crystal  system  functional  Bader charge of the reacting Cl atom at the transition state [e]
(110) surface of tantalum carrying 0.8 Cl per nm² on the terrace  etch step *Ta + *Cl → TaCl(g) (the Ta is an adatom, and takes Cl from the terrace), surface unit cell of 1.23 nm²  r²SCAN+rVV10  -0.72